Simulation summary

Compound, System, Method, Remark, Result
dissociation of adsorbed HCOOH into adsorbed COOH and H on C2H5-precovered Ru(0001) (4.9 C2H5 per nm²), cell cross-section 1.02 nm^2, rev-vdW-DF2, "this method missed its lab check on clean surfaces' barriers; the layer has a lower arrangement that the search missed; the search may have missed a lower arrangement of the layer; the barrier may be far too high, as the top wasn't joined to the reactant; no saddle, as the path falls straight to the products", "activation energy along the proposed path, from the adsorbed reactant 0.27 eV; ΔE from the separately adsorbed products to the top of the proposed path 1.02 eV"
Al(CH3)3* ⟶ Al(CH3)2* + CH3* on Al/Ir-terminated IrAl(110) with a CH2CHCH2 areal density of 2.9 per nm², cell cross-section 1.02 nm^2, RPBE//rev-vdW-DF2, "a bond is so stretched that an adsorbate may be little more than its pieces; an adsorbed state may be short-lived; it may split as it lands; no saddle, as the path falls straight to the products", "activation energy along the proposed path, from the adsorbed reactant 0.10 eV"
reaction Al(N(CH3)2)2(CH3)* → Al(N(CH3)2)2* + CH3* on Al-terminated D023-ZrAl3(110), -, optB88-vdW//rev-vdW-DF2, the same calculation in rev-vdW-DF2 missed its lab check; no saddle was found on the path, "activation energy along the proposed path, from the adsorbed reactant 0.58 eV; highest energy on the proposed pathway, relative to the vapor-phase reactant -2.25 eV"
reaction Al(C2H5)3* → Al(C2H5)2* + C2H5* on Al-terminated RuAl(100) precovered with 2.5 (EtCp) per nm², cell cross-section 1.61 nm^2, rev-vdW-DF2, "this method missed its lab check on clean surfaces' barriers; the barrier may be far too high, as the path may not begin at the reactant's lowest pose; the layer rearranges into a higher form than its reference, and a lower one may exist; the search may have missed a lower arrangement of the layer; no saddle, and the path may rise further", "activation energy along the proposed path, from the adsorbed reactant 0.99 eV"
the reaction Al(CH3CH(CH2)CH3)3* → Al(CH3CH(CH2)CH3)2* + CH3CH(CH2)CH3* on Al-terminated θ-CuAl2(001) precovered with 1.1 iPr-amd per nm², "1.83 nm² cell, iPr-amd: N,N'-diisopropylacetamidinate", rev-vdW-DF2, "this method missed its lab check on clean surfaces' barriers; an adsorbed state may be short-lived; the layer rearranges into a higher form than its reference, and a lower one may exist; the barrier may be far too high, as the top wasn't joined to the reactant; no saddle, as the path falls straight to the products", "activation energy along the proposed path, from the adsorbed reactant 0.53 eV"
Ni(CH2CHCH2)2* ⟶ Ni(CH2CHCH2)* + CH2CHCH2* on Ni/Si-terminated NiSi(111) with a N(CH3)2 areal density of 2.6 per nm², cell cross-section 1.16 nm^2, r2SCAN+rVV10//rev-vdW-DF2, "the same calculation in rev-vdW-DF2 missed its lab check on clean surfaces' barriers; the layer rearranges into a higher form than its reference, and a lower one may exist; no saddle was found on the path", "activation energy along the proposed path, from the adsorbed reactant 0.34 eV"
reaction Al(CH3CH(CH2)CH3)I2* → Al(CH3CH(CH2)CH3)I* + I* on Al/Cu-terminated η2-CuAl(001) (axes b < c < a), -, RPBE//rev-vdW-DF2, no saddle was found on the path, "activation energy along the proposed path, from the adsorbed reactant 0.27 eV; highest energy on the proposed pathway, relative to the vapor-phase reactant -0.88 eV"
reaction AlH3(N(CH3)3)* → AlH2(N(CH3)3)* + H* on Al-terminated γ-TiAl(110) precovered with 8.8 Cl per nm², cell cross-section 1.37 nm^2, r2SCAN+rVV10//rev-vdW-DF2, "the same calculation in rev-vdW-DF2 missed its lab check on clean surfaces' barriers; the surface itself rearranges; the layer rearranges into a lower form than its reference; an adsorbed state may be short-lived; it may split as it lands; the layer has a lower arrangement that the search missed; counts from the reactant's rearranged layer; the search may have missed a lower arrangement of the layer; may include a further rebuilding of the surface; the layer is metastable; no saddle, as the path falls straight to the products; the slab's lower magnetic state isn't used", "activation energy along the proposed path, from the adsorbed reactant 0.21 eV"